NbTe (P-6m2) was studied in r²SCAN+rVV10, where its magnetic moment equals 0.0 μB per atom. Within PBEsol with the coupling to phonons, TaNb2Sn (P42/mmc) is found to have a Sommerfeld coefficient γ of 27.86 mJ/(mol K²). β-tellurium monoiodide was studied in r²SCAN+rVV10, where its static dielectric constant equals 30. Within r²SCAN, TiNbS6 (Pm) is found to have a formation energy of -1.0 eV per atom. Within a learned potential, which relaxed it where DFT didn't, GaAl2 (R-3m) is found to have a volume, as a learned potential alone relaxes it of 16.84 Å³ per atom, a formation energy, as a learned potential alone relaxes it of 0.010 eV per atom and an energy above rivals, as a learned potential alone relaxes it of 10 meV per atom. GdCo3B2 (P6/mmm) was studied in a learned potential, quasi-harmonic to first order, on a structure that the potential relaxed and DFT didn't, where its mean linear thermal expansion at 300 K by a learned potential equals 8.7 10⁻⁶/K, its mean Grüneisen parameter at 300 K by a learned potential equals 1.61, its thermal pressure coefficient at 300 K by a learned potential equals 5.08 MPa/K, its thermal expansion along a at 300 K by a learned potential equals 3.4 10⁻⁶/K, its thermal expansion along b at 300 K by a learned potential equals 3.4 10⁻⁶/K and its thermal expansion along c at 300 K by a learned potential equals 19.5 10⁻⁶/K. Within r²SCAN, ZnRh3Sc2 (P-3m1) is found to have a phonon-limited resistivity at 300 K of 6 μΩ cm. Ru2TaTi (Fm-3m) was studied in anisotropic Eliashberg theory in PBEsol, where its superconducting temperature by anisotropic Eliashberg theory equals 8.7 K. Within r²SCAN, LaPd (Cmcm) is found to have a formation energy of -0.8 eV per atom. Measurements on it find a formation enthalpy of -150 kJ/mol (298 K, high temperature calorimetry). BaCs2F4 (Pbam) was studied in r²SCAN, where its formation energy equals -3.4 eV per atom. Within r²SCAN, Pb3CaF8 (Pm-3m) is found to have a theoretical band gap of 4.8 eV. YOBr (R-3m) was studied in HSE, where its theoretical least direct gap equals 5.39 eV. Li2BiSbS4 (Cm) was studied in HSE, where its theoretical least direct gap equals 0.37 eV, its density equals 4.48 g/cm³ and its energy above competing phases equals 42 meV/atom. Sc5N4S (R-3m) was studied in GGA-PBEsol, where its phonon-limited resistivity at 300 K equals 25 μΩ cm. PdCaH2 (P4/mmm) was studied in PBEsol, fully quasi-harmonic, where its mean linear thermal expansion at 300 K in the full quasi-harmonic approximation by PBEsol equals 15.1 10⁻⁶/K. Within r²SCAN, NaOsAlH6 (R3) is found to have a density of 5.76 g/cm³, an energy above competing phases of 106 meV/atom and a cohesive energy of 3.13 eV/atom.